Formula  Space group  Case  Theory  Remark  Result
TaRh3Co3Al  Amm2  +2.25% [001]/[010] shear strain  MACE-MPA-0 (machine-learned potential)  -  energy relative to the unstrained cell 1.704 meV/atom; shear stress 1.808 GPa
RbCrS2O8  P-3  +3.6% [0001]/[1-100] shear strain  MACE-MPA-0 (machine-learned potential)  -  energy relative to the unstrained cell 1.135 meV/atom; shear stress 0.680 GPa
TiTeSe2  Pm  +3.6% [100] uniaxial strain, lateral dimensions fixed  r2SCAN+D3(BJ)  doubtful  energy relative to the unstrained cell 8.911 meV/atom
TaTiIr10  Pmmm  -2% (001) biaxial strain  r²SCAN  doubtful  energy relative to the unstrained cell 22.85 meV/atom
Cs2U2O7 (caesium diuranate)  C2/m  (001) biaxial strain, ε∥ = +2.25%, ε⊥ = 0  r2SCAN+D3(BJ)  -  energy relative to the unstrained cell 13.20 meV/atom; mean in-plane stress, positive in tension 4.451 GPa
Y2Pt6Al  C2/m  +0.75% (001) biaxial strain  PET-OMat-S (machine-learned potential)  -  energy relative to the unstrained cell 1.601 meV/atom; mean in-plane stress, positive in tension 1.848 GPa
CrFe2Ni5  I4/mmm  -2% (001) biaxial strain  SevenNet-0 (machine-learned potential)  -  energy relative to the unstrained cell 4.758 meV/atom; mean in-plane stress, positive in tension -3.651 GPa
AgAl4  R-3m  -3.6% uniaxial strain along [1-100]  EAM (force field)  -  energy relative to the unstrained cell 6.478 meV/atom; uniaxial stress, positive in tension -3.520 GPa
HgSe  P3221  +1.6% uniaxial strain along [1-100]  r²SCAN  -  energy relative to the unstrained cell 0.362 meV/atom; uniaxial stress, positive in tension 0.281 GPa
Ti5Co6Cu  Immm  +3% [001] uniaxial strain, lateral dimensions fixed  EAM (force field)  doubtful: it relaxed to a cell whose proportions differ from the given one's by over 8%  energy relative to the unstrained cell 7.196 meV/atom; uniaxial stress, positive in tension 5.451 GPa
ZnCdHg3S2Te3  Pm  -1% (001) biaxial strain  r²SCAN  -  energy relative to the unstrained cell 1.620 meV/atom; mean in-plane stress, positive in tension -0.820 GPa
InGaAlSb3  Cm  uniaxial strain ε = -3% along [001]  PBEsol  -  energy relative to the unstrained cell 4.102 meV/atom; uniaxial stress, positive in tension -1.381 GPa
rock-salt YN  Fm-3m  -0.5% biaxial strain in the (111) plane  BEEF-vdW  -  energy relative to the unstrained cell 0.890 meV/atom; mean in-plane stress, positive in tension -1.841 GPa
SrMgSi  Pnma  uniaxial strain ε = -1% along [100]  r²SCAN  -  energy relative to the unstrained cell 0.822 meV/atom; uniaxial stress, positive in tension -1.004 GPa
CoRuCuAl2  P4mm  +1.8% [001]/[100] shear strain  PET-MAD-S 1.6 (machine-learned potential)  -  energy relative to the unstrained cell 1.606 meV/atom; shear stress 2.348 GPa
Cu2ZnSnS4  I-4  +0.8% biaxial strain in the (110) plane  BEEF-vdW  -  energy relative to the unstrained cell 0.892 meV/atom; mean in-plane stress, positive in tension 0.930 GPa
YGe2TaO8  I-4m2  uniaxial strain ε = +1.5% along [001]  CHGNet 0.3.0 (machine-learned potential)  -  energy relative to the unstrained cell 2.412 meV/atom; uniaxial stress, positive in tension 4.200 GPa
Mg2TiSiN4  Pmn2_1  +1.5% (001) biaxial strain  r²SCAN  -  energy relative to the unstrained cell 4.414 meV/atom; mean in-plane stress, positive in tension 4.148 GPa
SiN2  Pa-3  +1.2% (001) biaxial strain  r²SCAN  -  energy relative to the unstrained cell 5.128 meV/atom; mean in-plane stress, positive in tension 9.674 GPa
AgAlS2 (silver aluminum disulfide)  Pna2_1  uniaxial strain ε = +1.5% along [001]  PET-OMAD-S+D3(BJ) (machine-learned potential)  -  energy relative to the unstrained cell 0.978 meV/atom; uniaxial stress, positive in tension 1.162 GPa
Mg4CuGa  I422  (110) biaxial strain, ε∥ = +2.4%, ε⊥ = 0  r²SCAN  doubtful  energy relative to the unstrained cell 8.245 meV/atom
CsKAu2Cl8  C2  +1.5% [010]/[001] shear strain  PBEsol  -  energy relative to the unstrained cell 0.129 meV/atom; shear stress 0.097 GPa
Hg4ZnSeTe4  R3m  uniaxial strain ε = +1% along [0001]  r²SCAN  -  energy relative to the unstrained cell 0.520 meV/atom; uniaxial stress, positive in tension 0.568 GPa
A15 Ta3Au  -  uniaxial strain ε = +1.2% along [110]  EAM (force field)  -  energy relative to the unstrained cell 0.975 meV/atom; uniaxial stress, positive in tension 1.394 GPa
Zr4In2AlGa  Cmmm  -1% (001) biaxial strain  PET-OMat-S (machine-learned potential)  -  energy relative to the unstrained cell 2.036 meV/atom; mean in-plane stress, positive in tension -1.590 GPa
Co3Pd5  P4/mmm  -1.5% (001) biaxial strain  PET-OMat-S (machine-learned potential)  -  energy relative to the unstrained cell 4.241 meV/atom; mean in-plane stress, positive in tension -3.373 GPa
Mg2LaTaO6  R-3  +3% [11-20] uniaxial strain, lateral dimensions fixed  PBEsol  -  energy relative to the unstrained cell 9.013 meV/atom; uniaxial stress, positive in tension 7.706 GPa
fcc argon  Fm-3m  -0.8% (111) biaxial strain  r2SCAN+D3(BJ)  -  energy relative to the unstrained cell 0.119 meV/atom; mean in-plane stress, positive in tension -0.066 GPa
C5FeO5  C2/c  +1% biaxial strain in the (001) plane  r2SCAN+rVV10  -  energy relative to the unstrained cell 0.158 meV/atom; mean in-plane stress, positive in tension 0.129 GPa
HfZrI4Cl2  C2  (001) biaxial strain, ε∥ = +2%, ε⊥ = 0  optB88-vdW  -  energy relative to the unstrained cell 3.327 meV/atom; mean in-plane stress, positive in tension 0.722 GPa
Cs4Tl4Te4SeS  P-1  -0.75% biaxial strain in the (001) plane  PET-OMat-S+D3(BJ) (machine-learned potential)  -  energy relative to the unstrained cell 0.195 meV/atom; mean in-plane stress, positive in tension -0.096 GPa
YLuCl2Br4  C2  (001) biaxial strain, ε∥ = +1.5%, ε⊥ = 0  PET-MAD-S 1.6+D3(BJ) (machine-learned potential)  -  energy relative to the unstrained cell 1.777 meV/atom; mean in-plane stress, positive in tension 0.562 GPa